When thermal ALD of copper on the (111) surface of Cu from [Cu(N,N'-dimethylacetamidinate)]2 and then Al(CH<sub>3</sub>)<sub>3</sub> (doses: 10 Pa for 2 s then 100 Pa for 10 s, with 5 s purges, Me-amd: N,N'-dimethylacetamidinate) is calculated with a mean-field microkinetic model on RPBE//rev-vdW-DF2 (worse than guessing on published processes) (remark: this model missed its lab check; the precursor already loosens a ligand as it lands; the model has no sink for the precursor's carbon, so any that stays limits growth; no growth of Cu, with solid C favoured; that may be false, as this functional puts deposition too far uphill), the net per-cycle Cu growth at 300 °C is 0.00 atoms/nm².